ωB97M-V/SMD//B3LYP-D4 predicts that the aqueous cleavage of the Si-Si bond of SiH-Si at a corner of a ten-atom cage cut from silicon and capped with H, as on a (111) face (a cluster model of silicon) by OH⁻ (3 further explicit waters, etchant at 1 mol/L, associative path) (remark: this method missed its lab check) has an electronic energy of the pre-reaction complex with respect to the separated reactants of -24.0 kJ/mol, a TS1 electronic energy relative to the free reactants (Si-O bond forms) of -10.1 kJ/mol, an E_el(INT1, adduct) − E_el(separated reactants) of -44.3 kJ/mol, an electronic energy of the second intermediate (bond cleaved, new group on the central atom) relative to the separated reactants of -45.8 kJ/mol, a ΔE_el of the H-transfer transition state TS3 vs. separated reactants of -1.1 kJ/mol and an electronic energy ΔE of the product complex referenced to the free reactants of -102.4 kJ/mol.

LAK on r2SCAN geometries predicts that an O atom (bonded to 3 In and 1 Ga; 2.75 Å from the defect) at an O vacancy with one H 2.3 Å away (charge -1; as H on metal; the missing O was bonded to 2 In and 2 Zn; the metals nearest to the vacant site are Zn at 1.6 Å, In at 1.8 Å, Zn at 1.9 Å, In at 2.3 Å and Ga at 3.4 Å) in amorphous InGaZnO4 (cooled at 270 K/ps) (remark: such values missed their lab check; a learned potential made the glass; it may ionize in a larger cell; metals trap two of the electrons, and in HSE06 such forms are almost never as stable as charge +1) has a C_Q (e²qQ/h) of ¹⁷O of 2.86 MHz.

HSE06 predicts that an Au-for-Ti substitution in antiferrodistortive SrTiO3 (total magnetic moment 0 μB for q = +1 and 1 μB for q = 0) (remark: one charge is never the lowest (negative U); the carrier changes its orbital on the way; depends on the cell's size; may include a distortion of the host itself; such barriers missed their lab check, and real ones can be far lower) has an E_b (Marcus), electron capture, q = +1 of 0.00 eV, a classical hole trapping barrier from configuration-coordinate potential energy curves, defect charge 0 before capture of 0.08 eV and a ΔE_b for h⁺ capture (Marcus), initial charge state 0 of 0.06 eV.

RPBE predicts that a single Co adatom on the Ta(110) surface whose outermost layer is one-quarter Ga (remark: not checked against measurements; the added element's arrangement is assumed) has a hopping barrier along the easiest diffusion direction of 0.933 eV and an activation energy for adatom exchange with a surface atom of 0.605 eV.

r2SCAN+rVV10 gives the etch step *Al + *OH + HI(g) → *Al-I + H2O(g) (HI turning OH into H2O) on hydroxylated α-Al2O3(0001) with 5.1 terminal and 5.1 bridging OH per nm² (A_cell = 1.37 nm²) a newly formed Al–I bond distance in the product state of 2.50 Å.

optB88-vdW//rev-vdW-DF2 predicts that Al(C2H5)2(MeCp) adsorbed on Al-terminated D023-ZrAl3(110) (remark: the same calculation in rev-vdW-DF2 missed its lab check on binding energies; some starts fell apart, so it may be short-lived) has a ΔG_ads (harmonic approximation, 200 °C, 10 Pa) of 0.11 eV, a ΔG_ads (harmonic approximation, 300 °C, 10 Pa) of 0.40 eV and a ΔG_ads (harmonic approximation, 400 °C, 10 Pa) of 0.68 eV.

r²SCAN predicts that F on O's site next to Si on Ge's site in α-quartz GeO2 (P3121) (charge +1, C1 symmetry, local vibrational mode: the highest of 9) (remark: may lie within the host's longitudinal optical band) has a highest single-atom kinetic energy fraction of the mode among 3 O neighbors at 1.62 Å from the defect Si atom of 0.29, a mode kinetic energy fraction on the defect Si of 0.24, a proportion of the vibrational mode's kinetic energy carried by an O neighbour 1.62 Å away from the Si of the defect (2nd greatest share of 3 such neighbours) of 0.19, a mode kinetic energy fraction on O at 1.62 Å from the defect Si atom (3rd highest value among 3 such neighbors) of 0.14 and a vibration angle of the defect's Si atom with respect to the c-axis of 14 deg.

HSE06 on r2SCAN geometries predicts that an In atom (bonded to 4 O; to 6 O without the defect; 1.88 Å from the defect) at an O vacancy with one H 2.2 Å away (charge -1; as H on metal; the missing O was bonded to 2 In and 1 Zn; the metals nearest to the vacant site are Zn at 1.7 Å, In at 1.7 Å, In at 1.9 Å, Zn at 3.1 Å and Zn at 3.5 Å) in amorphous indium zinc oxide with an atomic In:Zn ratio of 1:1 (remark: such values missed their lab check, which had only other elements; a learned potential made the glass; it may ionize in a larger cell; metals trap two of the electrons, and in HSE06 such forms are almost never as stable as charge +1) has a C_Q (e²qQ/h) of ¹¹⁵In of 255 MHz.

rev-vdW-DF2 gives the band of the O-H stretch of weakly hydrogen-bonded OH bonded to Si (the lower in wavenumber of 2 such; 4 modes per cell) at the reacting site before the step O-H* + MoOCl4 → O-MoOCl3* + HCl on α-cristobalite SiO2(101) with 4.9 single silanols per nm² (1.6 nm² cell) (remark: not checked against measurements) an IR intensity per cell with the field normal to the surface of 66 km/mol.

LDA gives Pca2₁ Hf0.5Zr0.5O2 with 6.25% Lu on cation sites, compensated by vacancies on 1.56% of O sites (0% biaxial strain relative to the polar phase's (111) plane, lowest-energy orientation for this phase, one Hf15Zr15Lu2O63 SQS cell) (remark: not checked against measurements) a relative energy (polar Pca2_1 film = 0) of 0.0 meV per formula unit.

ωB97M-V//r2SCAN+rVV10 gives Si2Cl6 adsorbed on GaN(0001), with NH2 on three in four of the top Ga atoms and NH3 on the rest (coverage 0.95 per nm², intact) (remark: not checked against measurements; the slab has an unscreened polarization field; at best metastable, as a reacted form is lower in r2SCAN+rVV10) an adsorption energy (negative if bound) of -0.59 eV.

HSE06 on r2SCAN+rVV10 geometries predicts that layered hexagonal ZnO with Ge donors on 2.08% of the cation sublattice and compensating metal-site vacancies on 2.08% of it, flat layers imposed (fully relaxed, single Zn46GeO48 SQS) (remark: this method missed its lab check) has a computed VBM–CBM gap (counting any defect levels) of 2.43 eV.

PBEsol with a finer k-mesh on r2SCAN+rVV10 geometries gives an MFM capacitor at V = 0 (film: Pca21 ZrO2 (111), both electrodes: Ru (0001)) (6 cation planes thick, hcp Ru strained to fit the film, abrupt single-domain model, polarization counted from cubic fluorite, with 1/2 O removed and 1/2 F added for each outermost cation at its top interface, polarized away from the top interface) (remark: not checked against measurements; includes any change in the interface's reconstruction) an energy change from the stoichiometric interface (relative to O2 and F2 at 0 K, uncorrected) of 0.03 eV per O replaced.

HSE06 gives V_Ga near the interface of Si3N4 on polar Al0.25Ga0.75N surfaces (site 3.2 Å inside Al0.25Ga0.75N from interface 1, where the metal face (0001) of Al0.25Ga0.75N meets Si3N4, with 4 N nearest neighbours) (remark: one site in one model; a metastable level; the defect moves or rebonds away from this site; includes a wider rearrangement of the stack; this method missed its lab check; includes rebonding) a vertical CTL from q = +3 to q = +2 with respect to the Al0.25Ga0.75N VBM of 2.23 eV, a relaxation energy after the vertical transition from charge +3 to +2 of 1.09 eV, a vertical CTL from q = +2 to q = +3 with respect to the Al0.25Ga0.75N VBM of 0.24 eV, a relaxation energy after the vertical transition from charge +2 to +3 of 0.90 eV and a mass-weighted displacement ΔQ between charge states +3 and +2 of 4.4 amu^½ Å.

PBEsol on r2SCAN geometries gives Mn diffusion via vacancies in ZrSi2 (Cmcm, no. 63) (on Zr's site, paired with a Zr vacancy, axes c < a < b) (remark: not checked against measurements; activation energies built on it missed their lab check) a migration energy along [100] of 3.99 eV, an upper limit of the migration energy within the (010) plane of 4.24 eV, an upper bound on the migration barrier for three-dimensional diffusion of 5.47 eV and an E_saddle,max (solute hops) − E_min (solute–vacancy pair) of 2.48 eV.

r2SCAN+rVV10 predicts that the reaction Ta-N + HBr → Ta-Br + H-N of one molecule with one Ta-N bond in Ta3N5 (amorphous) (bond selected as typical, Ta–N distance 2.18 Å, first shell of 6 N for the attacked Ta and 3 Ta for the leaving N, Ta–N–Ta angles involving the bond 92°, 95°) (remark: this method missed its lab check on reaction energies; a learned potential made the glass; other bonds change too; the search is unsure in glasses with a metal; the molecule falls apart with no barrier; the attacked bond doesn't fully break; the energy may include a settling of the glass) has a ΔE_rxn (vs. free molecule + empty glass, negative = favourable) of 2.13 eV.